{"formula": "glassy Ga2O3", "case": "Ga atom (neighbours O at 1.85, 1.92, 1.93, 1.95 and 1.97 Å; nearest metal Ga at 2.84 Å; 5.08 Å from the defect) at an O vacancy (charge +1; the missing O was bonded to 4 Ga; nearest metals Ga at 1.8 Å, Ga at 2.2 Å, Ga at 2.2 Å, Ga at 2.3 Å and Ga at 3.4 Å)", "xc": "HSE06 on r2SCAN geometries", "remark": "not checked against measurements; a learned potential made the glass; this method's Ga and In couplings were 30 to 70% too small in two measured radicals; the isotropic part lacks core polarization; this form is never the stable one in HSE06", "isotropic ⁶⁹Ga hyperfine coupling [MHz]": 57.2, "principal ⁶⁹Ga hyperfine value (smallest in size) [MHz]": 54.7, "principal ⁶⁹Ga hyperfine value (middle in size) [MHz]": 54.9, "principal ⁶⁹Ga hyperfine value (largest in size) [MHz]": 62.0}